Relaxed structures from a DFT study of the reaction CH4(g) → CH3* + H* (dissociative adsorption; CH3 goes to the In adatom and H to the N rest atom) at an adatom and the nearest rest atom (bare In and bare N) on clean InN(000-1)-2×2 with In adatoms

They can include metastable forms and reference structures, such as a clean host or a free molecule. Learned potentials proposed many of the starting structures, and made any amorphous part.

A slab (CH22In51N51), relaxed in r2SCAN+rVV10 with the first 45 atoms held:
125
Lattice="12.2549 0 0 -6.1275 10.6131 0 0 0 30" pbc="T T F"
H 3.659 0.852 6
H 9.687 2.743 6
H -1.092 3.481 6
H -2.468 4.389 6
H 3.56 6.281 6
H 5.036 7.019 6
H 3.659 7.927 6
H -2.567 9.818 6
H -1.092 10.556 6
N 4.085 0 6.337
N -2.042 3.538 6.337
N 4.085 7.075 6.337
H 10.213 0 6.707
H 1.021 1.769 6.707
H 7.149 1.769 6.707
H 4.085 3.538 6.707
H 1.021 5.307 6.707
H 7.149 5.307 6.707
H -2.043 7.075 6.707
H -5.106 8.844 6.707
H 1.021 8.844 6.707
In 4.085 0 8.457
In 10.213 0 8.457
In 1.021 1.769 8.457
In 7.149 1.769 8.457
In -2.042 3.538 8.457
In 4.085 3.538 8.457
In 1.021 5.307 8.457
In 7.149 5.307 8.457
In -2.043 7.075 8.457
In 4.085 7.075 8.457
In -5.106 8.844 8.457
In 1.021 8.844 8.457
N 2.042 0 9.145
N 8.17 0 9.145
N -1.021 1.769 9.145
N 5.106 1.769 9.145
N 2.042 3.538 9.145
N 8.17 3.538 9.145
N -1.021 5.307 9.145
N 5.106 5.307 9.145
N -4.085 7.075 9.145
N 2.042 7.075 9.145
N -1.021 8.844 9.145
N 5.106 8.844 9.145
In 8.175 0.009 11.298
In 5.104 1.765 11.292
In 11.219 1.771 11.313
In 2.047 3.546 11.299
In 8.179 3.527 11.313
In -1.024 5.302 11.293
In 5.092 5.309 11.313
In -4.079 7.084 11.298
In 2.051 7.065 11.313
In -1.036 8.847 11.313
In 5.104 8.84 11.293
In -4.076 10.602 11.313
N 1.019 1.766 11.944
N 7.148 5.304 11.944
N 1.019 8.843 11.944
N 4.092 0.013 12.03
N 7.132 1.769 12.021
N 4.093 3.524 12.019
N -2.035 3.55 12.03
N 1.005 5.307 12.019
N -2.034 7.062 12.021
N 4.092 7.088 12.028
N 7.133 8.844 12.021
N 4.093 10.599 12.021
In 1.021 1.768 14.082
In 7.149 5.306 14.082
In 1.021 8.844 14.082
In 4.106 0.037 14.196
In 7.105 1.769 14.187
In 4.106 3.5 14.186
In -2.021 3.575 14.196
In 0.978 5.306 14.186
In -2.021 7.037 14.187
In 4.106 7.112 14.194
In 7.105 8.843 14.187
In 4.106 10.575 14.187
N 2.039 0.002 14.773
N -1.018 1.767 14.773
N 2.04 3.533 14.766
N 8.167 3.54 14.773
N 5.11 5.305 14.768
N 2.039 7.078 14.767
N 8.169 7.072 14.771
N -1.018 8.843 14.773
N 2.04 10.61 14.771
N 5.106 1.77 15.105
N -1.02 5.307 15.105
N 5.106 8.844 15.104
In 1.976 0.109 16.911
In -0.894 1.766 16.912
In 1.978 3.426 16.904
In 8.105 3.648 16.912
In 5.233 5.305 16.906
In 8.106 6.964 16.91
In 1.977 7.185 16.905
In -0.893 8.843 16.912
In 1.977 10.502 16.91
In 5.104 1.771 17.399
In -1.018 5.305 17.399
In 5.104 8.84 17.399
N 1.022 1.77 17.698
N 7.147 5.307 17.698
N 1.022 8.843 17.699
N 10.136 0.129 17.763
N 7.299 1.768 17.763
N 10.137 3.406 17.761
N 4.007 3.67 17.766
N 1.175 5.305 17.765
N 4.007 6.941 17.764
N -2.118 7.205 17.762
N -4.956 8.842 17.763
N -2.119 10.482 17.761
In 9.191 1.768 18.905
In 3.062 5.306 18.89
In -3.064 8.843 18.905
H 4.127 5.406 21.55
H 2.565 4.524 21.628
H 2.581 6.316 21.556
C 3.1 5.429 21.919
H 3.132 5.471 23.008

A slab (CH22In51N51), relaxed in r2SCAN+rVV10 with the first 45 atoms held:
125
Lattice="12.2549 0 0 -6.1275 10.6131 0 0 0 30" pbc="T T F"
H 3.659 0.852 6
H 9.687 2.743 6
H -1.092 3.481 6
H -2.468 4.389 6
H 3.56 6.281 6
H 5.036 7.019 6
H 3.659 7.927 6
H -2.567 9.818 6
H -1.092 10.556 6
N 4.085 0 6.337
N -2.042 3.538 6.337
N 4.085 7.075 6.337
H 10.213 0 6.707
H 1.021 1.769 6.707
H 7.149 1.769 6.707
H 4.085 3.538 6.707
H 1.021 5.307 6.707
H 7.149 5.307 6.707
H -2.043 7.075 6.707
H -5.106 8.844 6.707
H 1.021 8.844 6.707
In 4.085 0 8.457
In 10.213 0 8.457
In 1.021 1.769 8.457
In 7.149 1.769 8.457
In -2.042 3.538 8.457
In 4.085 3.538 8.457
In 1.021 5.307 8.457
In 7.149 5.307 8.457
In -2.043 7.075 8.457
In 4.085 7.075 8.457
In -5.106 8.844 8.457
In 1.021 8.844 8.457
N 2.042 0 9.145
N 8.17 0 9.145
N -1.021 1.769 9.145
N 5.106 1.769 9.145
N 2.042 3.538 9.145
N 8.17 3.538 9.145
N -1.021 5.307 9.145
N 5.106 5.307 9.145
N -4.085 7.075 9.145
N 2.042 7.075 9.145
N -1.021 8.844 9.145
N 5.106 8.844 9.145
In 8.175 0.009 11.298
In 5.104 1.765 11.292
In 11.22 1.771 11.312
In 2.048 3.547 11.298
In 8.179 3.527 11.313
In -1.023 5.303 11.292
In 5.093 5.309 11.313
In -4.079 7.084 11.298
In 2.052 7.065 11.312
In -1.035 8.847 11.313
In 5.104 8.84 11.292
In -4.076 10.602 11.312
N 1.02 1.767 11.944
N 7.148 5.305 11.945
N 1.02 8.842 11.947
N 4.093 0.013 12.028
N 7.133 1.769 12.02
N 4.094 3.524 12.019
N -2.035 3.551 12.029
N 1.005 5.307 12.02
N -2.034 7.062 12.02
N 4.092 7.089 12.029
N 7.133 8.844 12.019
N 4.093 10.599 12.02
In 1.021 1.769 14.082
In 7.149 5.307 14.083
In 1.022 8.843 14.085
In 4.108 0.038 14.193
In 7.106 1.769 14.186
In 4.107 3.501 14.186
In -2.02 3.576 14.195
In 0.978 5.308 14.186
In -2.02 7.038 14.187
In 4.106 7.114 14.195
In 7.105 8.843 14.185
In 4.107 10.575 14.186
N 2.04 0.002 14.768
N -1.018 1.768 14.77
N 2.041 3.535 14.766
N 8.168 3.54 14.771
N 5.11 5.307 14.768
N 2.04 7.077 14.774
N 8.169 7.073 14.771
N -1.018 8.844 14.772
N 2.041 10.611 14.769
N 5.107 1.77 15.103
N -1.02 5.308 15.106
N 5.107 8.845 15.105
In 1.977 0.108 16.905
In -0.896 1.768 16.908
In 1.982 3.43 16.904
In 8.106 3.648 16.91
In 5.234 5.305 16.907
In 8.108 6.966 16.911
In 1.979 7.182 16.915
In -0.894 8.844 16.911
In 1.979 10.503 16.909
In 5.106 1.771 17.398
In -1.02 5.307 17.403
In 5.105 8.842 17.402
N 1.022 1.77 17.687
N 7.149 5.307 17.692
N 1.022 8.844 17.693
N 10.137 0.131 17.761
N 7.3 1.769 17.76
N 10.137 3.406 17.761
N 4.011 3.671 17.754
N 1.175 5.303 17.767
N 4.009 6.941 17.764
N -2.118 7.208 17.765
N -4.954 8.845 17.763
N -2.119 10.484 17.761
In 9.19 1.769 18.904
In 3.067 5.297 18.909
In -3.063 8.849 18.905
H 1.986 2.044 19.974
H 3.579 2.347 20.713
C 2.507 2.301 20.898
H 2.156 3.27 21.26
H 2.302 1.555 21.666
